compound & space group & case & functional & workfunction [eV] \\
\hline
hexagonal Hf₄In₂AlN₂ & P6₃/mmc & (0001) slab & r²SCAN+rVV10 & 4.06 \\
tetragonal Fe₃Rh₂Al & P4/mmm & (102) slab & r2SCAN meta-GGA & 4.42 \\
orthorhombic Ta₃AlC & Cmcm & (011) slab & r2SCAN meta-GGA & 4.18 \\
hexagonal SmPd₂Pb & P6₃/mmc & (11-21) slab & r2SCAN meta-GGA & 3.81 \\
L21 Fe₂VAl & - & (110) slab, no spin & r2SCAN meta-GGA & 4.78 \\
trigonal Hf₂Zr₂C₃Bi₂ & P-3m1 & (0001) slab & DFT (PBEsol) & 4.20 \\
rhombohedral BaEuO₂ & R-3m & (10-11) slab & r2SCAN meta-GGA & 2.66 \\
tetragonal TiNi₂Si₂ & I4/mmm & (105) slab & r2SCAN meta-GGA & 4.29 \\
monoclinic K₂Hf₃Pd₉As₃P₄ & P2₁/m & (100) slab, another cut & r²SCAN+rVV10 & 3.85 \\
Sn4SbTe2 & R-3m & (0001) surface & r2SCAN meta-GGA & 5.19 \\
orthorhombic Sn₂NF & Pccm & (010) slab & r²SCAN+rVV10 & 4.45 \\
orthorhombic Ir₂Cu₂Zn₃ & Ibam & (110) slab & r2SCAN meta-GGA & 4.03 \\